| formula | case | theory | remark | result |
|---|---|---|---|---|
| gas-phase dissociative electron attachment e⁻ + ZnMe(NCO) → ZnMe + NCO⁻ | - | ωB97M-V//ωB97X-D3(BJ) | not checked against measurements | thermochemical onset at 0 K 1.12 eV |
| a free-standing (110) film of 8 cation layers cut from tetragonal (P42/nmc) HfO2 | indexed on a 3.6 × 3.6 × 5.2 Å cell, with 2 × (O replaced by 2 F) on each face per 26 Å² cell | r2SCAN+rVV10 | not checked against measurements; it may have no barrier to the lower form; only metastable | average metal–fluorine bond distance for F bonded to 2 cations on the side with the lower vacuum level 2.10 Å; average Bader charge QB of fluorine with 2 neighbouring cations at the face where the vacuum level is lower -0.74 e; average metal–oxygen bond distance for O bonded to 3 cations on the side with the lower vacuum level 2.09 Å; average Bader charge QB of oxygen with 3 neighbouring cations at the face where the vacuum level is lower -1.32 e |
| the reaction RuCl2(CO)2* → RuCl2(CO)* + CO* on Al-terminated RuAl(100) | - | r2SCAN+rVV10//rev-vdW-DF2 | this method puts whole depositions too far uphill | reaction energy with each species adsorbed separately 0.96 eV |
| the gas-phase reaction Ti(iBu)Cl3 → TiCl3 + iBu | - | a collision-limit estimate on r2SCAN-D4//PBE0-D3(BJ) | not checked against measurements | log10(k∞,max/s⁻¹) at 200 °C -3.8; log10(k∞,max/s⁻¹) at 300 °C 0.3; log10(k∞,max/s⁻¹) at 400 °C 3.2 |
| reaction Mo(N(CH3)2)2* → Mo(CH3NCH2)(N(CH3)2)* + H* on Si-terminated tetragonal MoSi2(112) | - | rev-vdW-DF2 | this method missed its lab check; the barrier may be too low, as DFT didn't follow the whole path | energy barrier for the surface reaction from the adsorbed initial state 0.64 eV |
| Mo⁻ formation from gaseous Mo(NH2) by electron attachment with loss of neutral NH2 | - | PBE0-D3(BJ)//ωB97X-D3(BJ) | not checked against measurements; a structure keeps a stray imaginary mode | thermochemical onset at 0 K 2.29 eV |
| gaseous VF5⁻ | doublet, anion of: vanadium pentafluoride | ωB97X-D3(BJ) | - | minimum V–F distance between central atom and ligand 1.753 Å; longest center-to-ligand V–F distance 1.838 Å; smallest F–V–F bond angle 89 degrees; largest F–V–F bond angle 179 degrees |
| a-InGaZnO4 cooled at a rate of 3 × 10¹² K/s | O atom (neighbours In at 2.19 Å (which has 5 O), In at 2.21 Å (5 O), In at 2.23 Å (5 O), In at 2.32 Å (6 O); 2.64 Å from the defect) at an O vacancy (charge +1; the missing O was bonded to 2 In and 1 Zn; nearest metals Zn at 1.9 Å, In at 2.0 Å, In at 2.0 Å, Ga at 3.3 Å and Zn at 3.6 Å) | HSE06 on r2SCAN geometries | a learned potential made the glass; this form is never the stable one in HSE06 | site-projected s spin magnetisation (PAW sphere) 0.013 electrons; p spin population ρp inside the atom's PAW sphere 0.070 electrons |
| Ru at a Σ = 13 (510)[001] symmetric tilt GB in body-centred cubic Mo | 1 solute atom per 0.76 nm² | r2SCAN | only its sign was checked against measurements | Rice-Wang change in work of separation per solute atom, solute left in its as-cleaved position (negative if embrittling) -0.21 eV; change in work of separation per area, solute retained at the site exposed by cleavage -0.04 J/m² |
| a-SiO2 (4.1 OH/nm²) | reaction C4H10O3P* + H2 → BuPO3H2 + H* at a full inhibitor layer of butylphosphonic acid (bound by BuPO3H2 + OH* → PC4H10O3* + H2O; 3.4 per nm²), surface cell area 1.45 nm², p = 10 Pa | transition-state theory on r2SCAN+rVV10 | this method missed its lab check on layers' densities and losses; one patch of a glass that a learned potential made; the slab has a lower form | Arrhenius activation energy Ea with the adsorbed state as initial state, T = 250 °C 1.36 eV; log10 A (s⁻¹), reaction from the adsorbed state, 250 °C 9.2; log10 of the first-order rate constant for reaction of the adsorbed species, in s⁻¹, at 250 °C -3.9; log10(k_−1/s⁻¹) for the reverse step at 250 °C 5.7; Arrhenius desorption energy E_des of the gaseous product, T = 250 °C 1.23 eV; log10 of the frequency factor for desorption of the gaseous product in s⁻¹ at 250 °C 19.4 |
| pristine Ru(0001) | (ethylcyclopentadienyl)(pyrrolyl)ruthenium adsorbed on a full inhibitor layer of butanethiol (bound by BuSH → C4H9S* + ½ H2; 5.7 per nm²), less one molecule per cell,, A = 1.57 nm² per cell | transition-state theory on optB88-vdW//r2SCAN+rVV10 | not checked against measurements; with estimated vibrations | Arrhenius E_des for intact molecular desorption at 250 °C 0.76 eV; log10(k_des/s⁻¹) for molecular desorption at 150 °C 8.8; log10(k_des/s⁻¹) for molecular desorption at 250 °C 10.6; log10(k_des/s⁻¹) for molecular desorption at 350 °C 11.8 |
| scission of surface-bound CH3N(CH2)CH2C(CH3)(O)O into surface-bound CH3N(CH2)CH2 and CH3C(O)O on Cu(111) | - | rev-vdW-DF2 | not checked against measurements | reaction energy with each species adsorbed separately -0.39 eV |
| amorphous 2:1:1 indium-gallium-zinc oxide | In atom (bonded to 6 O; 2.91 Å from the defect) at interstitial H (charge +1; as a hydroxyl; nearest metals Zn at 2.4 Å, In at 2.6 Å, Zn at 2.6 Å, Ga at 2.7 Å and In at 2.8 Å) | LAK on r2SCAN geometries | such values missed their lab check, which had only other elements; a learned potential made the glass; includes a lasting rearrangement of the glass | C_Q (e²qQ/h) of ¹¹⁵In 252 MHz |
| 4 ML MoS2 film with layer sequence (AbA)(BcB)(CaC)(AcA) | stacking notation starts at the bottom, capitals mark anions | HSE06 on r2SCAN+rVV10 geometries | not checked against measurements | contribution of layer 1 from the bottom to the conduction band minimum 100 %; contribution of layer 2 from the bottom to the conduction band minimum 0.00 %; contribution of layer 3 from the bottom to the conduction band minimum 0.00 %; contribution of layer 4 from the bottom to the conduction band minimum 0.00 % |
| P_Ni in NiAl(100) (Al-terminated, site depth 4.3 Å) | - | BEEF-vdW on rescaled rev-vdW-DF2 geometries | the same calculation in rev-vdW-DF2 missed its lab check on pure metals; the clean slab may be magnetic | E_f(P_Ni) vs. PH3(g) − 3/2 H2(g) and FM solid Ni 2.14 eV |
| gas-phase dissociation BH2Me⁺ → BH2⁺ + CH3 | - | ωB97M-V//ωB97X-D3(BJ) | not checked against measurements | fragmentation energy at 0 K 1.91 eV |